Simulation summary

Ag on W's site in free-standing monolayer 2H-WSe2 by rev-vdW-DF2 (remark: not checked against measurements) => E_form (neutral, vs. fcc Ag and bcc W) 5.26 eV
Pd substituting for W in free-standing monolayer 2H-WS2 by r2SCAN+rVV10 (remark: not checked against measurements) => E_form (neutral, vs. fcc Pd and bcc W) 4.93 eV
Te substituting for S in free-standing monolayer 2H-MoS2 by rev-vdW-DF2 (remark: not checked against measurements) => q = 0 formation energy w.r.t. solid Te and α-S 1.12 eV